* NaBiSe2 (Fd-3m): PBE+D3 average electron effective mass 0.24 m0
* CoGa2Ru (Fm-3m): MS2 (remark: doubtful) electronic density of states near the Fermi level (within about 0.2 eV) 0.287 states/eV per atom
* tetragonal zirconium trialuminide, under biaxial strain of +4.5% in the (001) plane: PET-MAD-S 1.6 (machine-learned potential) ΔE vs. the undeformed cell 44.52 meV per atom, average in-plane stress (σxx + σyy)/2 (tensile > 0) 8.663 GPa
* In2AlSb3 (P3m1): TASK calculated electronic band gap 1.12 eV